Simulation summary

[r2SCAN+rVV10] non-polar orthorhombic (Pbcn) HfO2 with Sc on 6.25% of the cation sites and V on 6.25% of the cation sites, stress-free, one quasi-random Hf28Sc2V2O64 cell: CN_eff(Sc) = 5.9, mean bond distance of Sc to its bonded neighbours = 2.101 Å, CN_eff(Hf) = 5.7, mean bond distance of Hf to its bonded neighbours = 2.075 Å, CN_eff(V) = 4.9, mean bond distance of V to its bonded neighbours = 1.842 Å